The (11-20) surface of TiBi2AlO6 in R-3 (11.1 Å film) was studied in DFT-PBE, where its ionization potential equals 4.76 eV. The (010) surface of orthorhombic NiGe in Pnma (5.1 Å film) was studied in RPBE, where its density of states within about 0.4 eV of the Fermi level equals 0.612 states/eV per atom. ZrTi2V2N5 in Immm was studied in DFT-PBE, where its energy of formation equals -1.39 eV per atom. Al₂N₄NbO₂Ta in P1, no. 1 was studied in HSE06@PBE, where its computed widest gap near the Fermi level equals 4.306 eV and its computed gap between filled and empty levels equals 4.306 eV.